First-principles data

elementary step SiHCl3* → SiHCl2* + Cl* on the Si-terminated (10-12) surface of NbSi2 at a preadsorbed Si coverage of 13.7 nm⁻², simulation cell of 1.53 nm² in the surface plane by rev-vdW-DF2 (remark: the layer has a lower arrangement that the search missed) → length of the breaking Cl-Si bond in the transition state 2.39 Å, absolute value of the transition-state imaginary frequency, frozen slab 168 1/cm, q_Bader(ads) at the TS -0.29 e, ΔZPE‡ (forward) -0.04 eV
the reaction SiClI* → SiI* + Cl* on Ni/Si-terminated NiSi(010) (axes b < a < c) by rev-vdW-DF2 → length of the breaking Cl-Si bond in the transition state 2.71 Å, absolute value of the transition-state imaginary frequency, frozen slab 163 1/cm, q_Bader(ads) at the TS -0.42 e, ΔZPE‡ (forward) -0.02 eV